First-principles data

Q: What does HSE06 give for LaScTcO₆ (C2)?
A: The computed direct gap E_g^dir is 1.67 eV.

Q: What does r2SCAN+rVV10 give for Nd₃AlS₆ (Cmc2₁) (remark: 4f levels left out)?
A: The computed direct gap E_g^dir is 2.39 eV.

Task: estimate the HSE06 result for BaLa2Ta2N6 (I4/mmm).
Answer: computed direct gap E_g^dir 0.49 eV, computed E_g^SOC 0.48 eV and computed direct gap E_g,dir with spin-orbit coupling included 0.48 eV

Q: What does r2SCAN give for K₃LiRhO₄ (C2/c)?
A: The computed direct gap E_g^dir is 1.37 eV.

Task: estimate the r2SCAN result for KLiAgF₆ (C2).
Answer: computed direct gap E_g^dir 0.76 eV

Task: estimate the HSE06 result for C₂₀H₂₂Ag₂F₁₂O₄S₄ (P1̄).
Answer: computed direct gap E_g^dir 3.74 eV and computed E_g^SOC 3.72 eV

Q: What does HSE06 give for KNa₃WO₅ (C2/m)?
A: The computed direct gap E_g^dir is 5.39 eV, the computed E_g^SOC is 5.30 eV and the computed direct gap E_g,dir with spin-orbit coupling included is 5.32 eV.

Task: estimate the HSE06 result for Rb₂NbI₅Br (I4mm).
Answer: computed direct gap E_g^dir 1.42 eV